BiScO<sub>4</sub> (bismuth scandium oxide) [Cmmm, orthorhombic], F-for-O substitution, 4g site (0.31, 0, 0), chemical potentials set by the decomposition products / r²SCAN with HSE06 band edges / midgap formation energy -0.23 eV
ordered Cd<sub>0.5</sub>Zn<sub>0.5</sub>Se [P-4m2, tetragonal], Se antisite on the Cd site, in the growth regime where the defect forms most readily / r²SCAN+rVV10 with HSE06 band edges (remark: further charges may be stable) / midgap formation energy 1.47 eV
BaCa(CO3)2 [P21/m], F on O's site, site 2e at 0.64 0.25 0.51, in the growth that favours it most / r²SCAN with HSE06 band edges (remark: further charges may be stable) / midgap formation energy 2.44 eV
Rb<sub>4</sub>Mg<sub>3</sub>H<sub>10</sub> (rubidium magnesium hydride) [Cmce, orthorhombic], K-for-Rb substitution, 8f site at (0, 0.04, 0.36), in equilibrium with the host's decomposition products / r²SCAN with HSE06 band edges / midgap formation energy 0.08 eV